{"formula": "an adlayer of atomic H on Si/Ti-terminated Ti5Si3(0001)", "case": "1.44 nm² cell", "xc": "r2SCAN+rVV10//rev-vdW-DF2", "remark": "not checked against measurements; run without spin, with rev-vdW-DF2's change with spin added", "average formation energy per adsorbate at a coverage of 2.1 nm⁻², relative to gas-phase H2 [eV]": -1.48, "average formation energy per adsorbate at a coverage of 4.2 nm⁻², relative to gas-phase H2 [eV]": -1.04, "average formation energy per adsorbate at a coverage of 14.6 nm⁻², relative to gas-phase H2 [eV]": -0.53, "average formation energy per adsorbate at a coverage of 23.6 nm⁻², relative to gas-phase H2 [eV]": -0.27}
{"formula": "acac overlayer on the mixed Co/Si termination of CoSi2(110)", "case": "1.62 nm² cell, acac: acetylacetonate", "xc": "optB88-vdW//rev-vdW-DF2", "remark": "not checked against measurements; the surface itself rearranges", "ΔEf per adsorbate at θ = 4.9 nm⁻² (ref. CH4(g), H2O(g), H2(g)) [eV]": 4.78}
{"formula": "Al adatom overlayer on Ru(10-15)", "case": "A = 1.35 nm²", "xc": "optB88-vdW//rev-vdW-DF2", "remark": "not checked against measurements; lies above a mixture of thinner and denser layers in rev-vdW-DF2", "average formation energy per adsorbate at a coverage of 8.9 nm⁻², relative to bulk Al [eV]": -1.61}
{"formula": "an adlayer of SiH on Ni/Si-terminated NiSi(010) (axes b < a < c)", "case": "1.16 nm² cell", "xc": "rev-vdW-DF2", "remark": "not checked against measurements; lies above a mixture of thinner and denser layers in rev-vdW-DF2", "E_form per adsorbate (mean, 3.5 nm⁻², reference states SiH4(g), H2(g)) [eV]": -0.92, "E_form per adsorbate (mean, 8.7 nm⁻², reference states SiH4(g), H2(g)) [eV]": -0.75, "E_form per adsorbate (mean, 10.4 nm⁻², reference states SiH4(g), H2(g)) [eV]": -0.61}
{"formula": "NH adlayer on the N-terminated ε-TaN(10-11) surface", "case": "A = 1.12 nm²", "xc": "optB88-vdW//rev-vdW-DF2", "remark": "not checked against measurements; the surface itself rearranges", "E_form per adsorbate (mean, 12.5 nm⁻², reference states NH3(g), H2(g)) [eV]": 0.00}
{"formula": "MeCp-covered Ir(211)", "case": "A = 1.82 nm²", "xc": "optB88-vdW//rev-vdW-DF2", "remark": "not checked against measurements; a forced packing, past saturation", "E_form per adsorbate (mean, 3.8 nm⁻², reference states CH4(g), H2(g)) [eV]": 5.00, "E_form per adsorbate (mean, 4.4 nm⁻², reference states CH4(g), H2(g)) [eV]": 5.76}
{"formula": "layer of atomic molybdenum adsorbed on the silicon-terminated (10-11) face of hexagonal MoSi2", "case": "A = 1.07 nm²", "xc": "optB88-vdW//rev-vdW-DF2", "remark": "not checked against measurements; lies above a mixture of thinner and denser layers in rev-vdW-DF2", "average formation energy per adsorbate at a coverage of 16.9 nm⁻², relative to bulk Mo [eV]": 0.66, "average formation energy per adsorbate at a coverage of 17.8 nm⁻², relative to bulk Mo [eV]": 0.65}
{"formula": "Mo(111) slab with a CH2CHCH2 adsorbate layer", "case": "A = 1.2 nm²", "xc": "RPBE//rev-vdW-DF2", "E_form per adsorbate (mean, 5.8 nm⁻², reference states CH4(g), H2(g)) [eV]": 3.55}